Calculated properties

ordered In0.5Ga0.5Te (I4/mcm), uniaxial [100] strain of -0.5% / r2SCAN meta-GGA (remark: doubtful: differences from other cells or methods may come from unequal k-meshes, smearings or other settings; without LO-TO splitting) / highest Γ-point phonon frequency 229 cm-1
CaInSeS (R3m) / DFT (PBEsol) (remark: without LO-TO splitting) / highest Γ-point phonon frequency 221 cm-1
ordered Mg0.25Zn0.75S (P3m1), lattice fixed to that of MgCd3S4 / DFT-LDA (remark: without LO-TO splitting) / highest Γ-point phonon frequency 312 cm-1
GaAl5PAs5 (P3m1) / r2SCAN meta-GGA (remark: without LO-TO splitting) / highest Γ-point phonon frequency 443 cm-1
PtS (P4_2/m), (001) in-plane biaxial strain of +0.75% / GFN1-xTB (tight binding) (remark: without LO-TO splitting) / highest Γ-point phonon frequency 367 cm-1
MgCu2SnSeTe3 (Cm) / DFT (PBEsol) (remark: without LO-TO splitting) / highest Γ-point phonon frequency 277 cm-1
In4NAs3 (R3m), (0001) in-plane biaxial strain of -0.8% / PET-OMat-S (machine-learned potential) (remark: without LO-TO splitting) / highest Γ-point phonon frequency 465 cm-1
CaSrSb (I4/mmm) / DFT (PBEsol) (remark: without LO-TO splitting) / highest Γ-point phonon frequency 182 cm-1
Ba2FeInO6 (Fm-3m) / r2SCAN meta-GGA (remark: not the ground state; without LO-TO splitting) / highest Γ-point phonon frequency 690 cm-1
TiZn2Ga (P4/mmm) / DFT (PBEsol) (remark: without LO-TO splitting) / highest Γ-point phonon frequency 282 cm-1
BiGaF6 (R-3), (11-20) in-plane biaxial strain of -1% / PBE0+SOC (remark: without LO-TO splitting) / highest Γ-point phonon frequency 602 cm-1
Mo5CuAl2 (P-4m2) / DFT (PBEsol) (remark: without LO-TO splitting) / highest Γ-point phonon frequency 362 cm-1